## VW2S3Se3, nanosheet
DFT (PBE) results
remark: doubtful
work function: 5.60 eV

## ZrSeTe, nanosheet
DFT (PBE) results
work function: 4.86 eV

## Ge2PbC3, nanosheet, +4.8% biaxial strain in its plane
DFT (PBE) results
remark: doubtful
work function: 4.04 eV

## TaZrHf2Se8, nanosheet, +1% uniaxial strain in its plane, at right angles to a shortest lattice vector
WC results
work function: 5.14 eV

## VMoS4, nanosheet, +2% uniaxial strain in its plane, at right angles to a shortest lattice vector
vdW-DF results
work function: 6.14 eV

## NbSeTe, sheet, +2% biaxial strain in its plane
r2SCAN meta-GGA results
work function: 5.38 eV

## W2VS4Se2, sheet
RPBE results
remark: doubtful
work function: 5.23 eV

## ReWS4, nanosheet, +2% uniaxial strain along a shortest lattice vector, other dimensions held
r2SCAN meta-GGA results
work function: 4.16 eV

## Nb2PdTe6, nanosheet, -0.75% biaxial strain in its plane
rev-vdW-DF2 results
work function: 4.77 eV

## VOBr (vanadium(III) oxide bromide), nanosheet
BLYP results
work function: 4.88 eV

## WTaTe3S, nanosheet
r2SCAN meta-GGA results
work function: 5.09 eV

## GeSc2SeTe3, nanosheet
WC results
remark: doubtful
work function: 4.72 eV